First-principles data

Crystal; Space group; System; Method; Remark; Energy relative to the ferromagnetic start [meV per Fe atom]
FeO6Sc3; Cmc2_1, no. 36; without spin polarization; WC; doubtful: it includes the strain energy of another functional's geometry; 1786
Ta2WFe; P4/mmm; no spin; RPA@PBEsol; doubtful: it includes the strain energy of another functional's geometry; 93.24